Calculated properties

tetragonal MoCo2Pt (No. 119); PBEsol; C12 236.8 GPa; C13 210.3 GPa; C33 448.2 GPa; C44 157.9 GPa; maximum local spin moment 1.065 μ_B; VRH Poisson's ratio 0.299